{"formula": "Nb2CrN3", "sg": "Immm, no. 71", "case": "at 3 GPa", "xc": "PET-OMat-S (machine-learned potential)", "cell volume per atom [Å³ per atom]": 10.2}
{"formula": "GeSiO4", "sg": "C2", "case": "-3.6% biaxial strain in the (001) plane", "xc": "DFT (PBE)", "cell volume per atom [Å³ per atom]": 15.1}
{"formula": "LiPt4Au2Cd", "sg": "Pmmm, no. 47", "case": "+2.4% biaxial strain in the (001) plane", "xc": "DFT-LDA", "cell volume per atom [Å³ per atom]": 15.5}
{"formula": "PbMg2SeTe2", "sg": "Cm, no. 8", "xc": "r2SCAN meta-GGA", "cell volume per atom [Å³ per atom]": 34.3}